First-principles data

crystal  symmetry  case  theory  second-order elastic constant C44 [GPa]  Voigt-Reuss-Hill Poisson ratio ν_VRH  v_L (polycrystal) [km/s]  aggregate shear-wave velocity V_S [km/s]  θ_D from the mean sound velocity [K]
trigonal TiGe₂O₆  #162  using the ZrGe₂O₆ cell parameters  MACE-MPA-0 (machine-learned potential)  93.16  0.223  7.176  4.287  637.4
rhombohedral W₂MoPt  #166  -  EAM (force field)  22.19  0.397  3.429  1.420  186.9
tetragonal Sb₂InSn  #123  -  PET-OMAD-S (machine-learned potential)  12.33  0.320  3.412  1.757  193.4
Mg2Y3Al  P-3m1  -  SevenNet-l3i5 (machine-learned potential)  12.99  0.357  4.353  2.053  232.5
tetragonal ordered Cd₀.₂₅Zn₀.₇₅Se  #121  -  MACE-MPA-0 (machine-learned potential)  31.35  0.318  3.932  2.031  230.9
TiAgZn2  Fm-3m  -  HSE12  66.54  0.333  4.655  2.329  312.6
tetragonal Ir₃NiCu₂  #99  -  PET-OMat-S (machine-learned potential)  134.9  0.296  4.790  2.580  363.4
MgZr3C2  P63/mmc  -  PET-OMat-S (machine-learned potential)  32.09  0.266  5.872  3.316  426.3